First-principles data

formula  symmetry  system  method  remark  total magnetic moment per cell [μ_B]  maximum local spin moment [μ_B]
SnGeSiN4  Pm  neutral Sn monovacancy (site 1 of 2), 28 atoms/cell  PBE+D3  doubtful: the moment doesn't fit the electron count, so bands are partly filled on this k-mesh  3.044  0.529
SnC3O8  C2  B replacing C (site 2 of 2), 1/6 substitution  vdW-DF2  -  1  0.154
GaSc3O6  R-3  neutral Sc monovacancy (site 2 of 2), 40 atoms/cell  r2SCAN meta-GGA  -  3  0.686
ordered Cd0.25Zn0.75O  Pm  Cu replacing Cd, 1/4 substitution  LDA+U  -  1  0.675
ordered InP0.6As0.4  Cm  neutral P monovacancy (site 2 of 3), 30 atoms/cell  DFT-LDA  doubtful  0.000  0.000
KBr (potassium bromide)  R-3m  Se replacing Br, -2.4% biaxial strain in the (111) plane, 1/16 doping  DFT (PBE)  -  1  0.347
HfZrGe2O8  C2  Sb substituting for Ge (site 2 of 2), 1 in 4  revTPSS  -  1  0.253
MnPS3 (manganese thiophosphate)  C2/m  neutral S monovacancy (site 1 of 2), 30 atoms/cell  rev-vdW-DF2  -  0.000  4.143